{"compound": "PbLi₂O₂", "space_group": "I4/mmm", "method": "r2SCAN", "atomic volume [Å^3/atom]": 11.2}
{"compound": "Ru₂WTa₄Mg₄Na", "space_group": "P4/mmm", "method": "r2SCAN", "atomic volume [Å^3/atom]": 19.1}
{"compound": "Cd₃Te₂Cl₂", "space_group": "C2/c", "method": "r2SCAN+rVV10", "net magnetization [μB/atom]": 0.00}
{"compound": "HfTa2B2C2", "space_group": "R-3m", "method": "r2SCAN", "E_surf for the lowest-energy termination of the most easily formed face in the C-rich limit [J/m^2]": 1.91, "work function Φ for the most stable facet and termination at the C-rich limit [eV]": 3.77}